LiPdGa2 (Fm-3m), +1.6% biaxial strain in the (001) plane / PET-MAD-S 1.6 (machine-learned potential) / lowest Γ-point phonon frequency excluding acoustic modes (imaginary reported as negative) 135.3 cm-1